DFT results

| Compound | System | Theory | Remark | Result |
|---|---|---|---|---|
| clean (111) facet of Cu | bis(ethylcyclopentadienyl)ruthenium adsorbed on a full inhibitor layer of pyridine (bound by pyridine → C5H4N* + ½ H2; 4.7 per nm²), less one molecule per cell,, 1.48 nm² cell, gas at 10 Pa | transition-state theory on optB88-vdW//r2SCAN+rVV10 | not checked against measurements; with estimated vibrations | log₁₀ of the equilibrium fractional surface coverage of the undissociated molecule at 250 °C, reactions excluded -4.4 |
| methylated amorphous SiO2 (a model of SiOCH), with 2.8 Si-CH3 and 1.4 OH per nm² | RuO4 adsorbed on a full inhibitor layer of bis(dimethylamino)dimethylsilane (bound by SiMe2(NMe2)2 + H* → SiC4H12N* + C2H7N; 0.7 per nm²), 1.45 nm² cell, gas at 10 Pa | transition-state theory on rev-vdW-DF2//r2SCAN+rVV10 | not checked against measurements; one patch of a glass that a learned potential made; the slab may have a lower form; with estimated vibrations | log₁₀ of the equilibrium fractional surface coverage of the undissociated molecule at 250 °C, reactions excluded -8.3 |
| amorphous HfO2 with 6.7 OH per 100 Å² of surface | tetrakis(ethylmethylamido)hafnium adsorbed on a full inhibitor layer of aniline (bound by aniline + OH* → C6H6N* + H2O; 4.2 per nm²), less one molecule per cell,, 1.19 nm² cell, gas at 10 Pa | transition-state theory on optB88-vdW//r2SCAN+rVV10 | not checked against measurements; crowded by its periodic images; one patch of a glass that a learned potential made; with estimated vibrations | log₁₀ of the equilibrium fractional surface coverage of the undissociated molecule at 250 °C, reactions excluded -5.1 |
| amorphous Si3N4, surface groups: 4.3 NH2/nm² + 4.3 NH/nm² | MoO2Cl2 adsorbed on a full inhibitor layer of 1,2-ethanedithiol (bound by ethanedithiol + NH2* → C2H5S2* + NH3; 3.4 per nm²), 1.16 nm² cell, gas at 10 Pa | transition-state theory on ωB97M-V//r2SCAN+rVV10 | not checked against measurements; one patch of a glass that a learned potential made; the reference layer relaxed to a lower form; the slab has a lower form; with estimated vibrations | log₁₀ of the equilibrium fractional surface coverage of the undissociated molecule at 400 °C, reactions excluded -8.5 |
| bare TiN(100) | MoO2Cl2 adsorbed on a full inhibitor layer of 1,3-dimethylimidazol-2-ylidene (bound by IMe → C5H7N2* + ½ H2; 3.4 per nm²), less one molecule per cell,, 1.78 nm² cell, gas at 10 Pa | transition-state theory on optB88-vdW//r2SCAN+rVV10 | not checked against measurements; its electronic state is in doubt; with estimated vibrations | log₁₀ of the equilibrium fractional surface coverage of the undissociated molecule at 400 °C, reactions excluded 0.0 |
| bare W(110) | MoCl5 adsorbed on a full inhibitor layer of N,N-dimethylaniline (bound by PhNMe2 → C8H10N* + ½ H2; 2.0 per nm²), 1.48 nm² cell, gas at 10 Pa | transition-state theory on r2SCAN+rVV10 | not checked against measurements; the adsorbed precursor is ionized, so this holds only at about one per cell; with estimated vibrations | log₁₀ of the equilibrium fractional surface coverage of the undissociated molecule at 400 °C, reactions excluded 0.0 |
| amorphous Al2O3 with 7.2 OH per nm², carrying the product of O-H* + MoOCl4 → O-MoOCl3* + HCl | H2 adsorbed, 1.11 nm² cell, gas at 10 Pa | transition-state theory on HSE06-D3(BJ)//r2SCAN+rVV10 | not checked against measurements; one patch of a glass that a learned potential made; the slab has a lower form | log₁₀ of the equilibrium fractional surface coverage of the undissociated molecule at 250 °C, reactions excluded -8.0 |
| clean (110) facet of Mo | tetrakis(dimethylamido)molybdenum adsorbed on a full inhibitor layer of butanethiol (bound by BuSH → C4H9S* + ½ H2; 5.9 per nm²), 1.54 nm² cell, gas at 10 Pa | transition-state theory on r2SCAN+rVV10 | not checked against measurements; with estimated vibrations | log₁₀ of the equilibrium fractional surface coverage of the undissociated molecule at 250 °C, reactions excluded -11.2 |
| hydroxylated m-ZrO2(-111) with 4.5 bridging OH/nm² | H2 adsorbed on a full inhibitor layer of (dimethylamino)trimethylsilane (bound by SiMe3(NMe2) + H* → SiC3H9* + C2H7N; 3.0 per nm²), 1.33 nm² cell, gas at 10 Pa | transition-state theory on rev-vdW-DF2//r2SCAN+rVV10 | r2SCAN+rVV10 missed its lab check on layers' densities and losses | log₁₀ of the equilibrium fractional surface coverage of the undissociated molecule at 250 °C, reactions excluded -6.1 |
| bare Ru(0001) | (cyclopentadienyl)tris(dimethylamido)hafnium adsorbed on a full inhibitor layer of butanethiol (bound by BuSH → C4H9S* + ½ H2; 5.7 per nm²), less one molecule per cell,, 1.57 nm² cell, gas at 10 Pa | transition-state theory on r2SCAN+rVV10 | not checked against measurements; with estimated vibrations | log₁₀ of the equilibrium fractional surface coverage of the undissociated molecule at 250 °C, reactions excluded -9.0 |
| amorphous TiO2 with 4.1 OH per 100 Å² of surface | H2O adsorbed on a full inhibitor layer of (dimethylamino)trimethylsilane (bound by SiMe3(NMe2) + H* → SiC3H9* + C2H7N; 3.4 per nm²), 1.46 nm² cell, gas at 10 Pa | transition-state theory on ωB97M-V//r2SCAN+rVV10 | r2SCAN+rVV10 missed its lab check on layers' densities and losses; one patch of a glass that a learned potential made | log₁₀ of the equilibrium fractional surface coverage of the undissociated molecule at 250 °C, reactions excluded -7.3 |
| AlN(0001) with a mixed 3:1 NH2:NH3 termination, one group on every top Al atom | acetylacetone (enol) adsorbed, 1.00 nm² cell, gas at 10 Pa | transition-state theory on rev-vdW-DF2//r2SCAN+rVV10 | not checked against measurements; the polar slab has an unscreened field | log₁₀ of the equilibrium fractional surface coverage of the undissociated molecule at 250 °C, reactions excluded -8.4 |
| amorphous Ta2O5 with 4.7 OH per 100 Å² of surface | tricarbonyl(1,3-cyclohexadiene)ruthenium adsorbed, 1.27 nm² cell, gas at 10 Pa | transition-state theory on rev-vdW-DF2//r2SCAN+rVV10 | not checked against measurements; one patch of a glass that a learned potential made; the slab has a lower form | log₁₀ of the equilibrium fractional surface coverage of the undissociated molecule at 250 °C, reactions excluded -6.1 |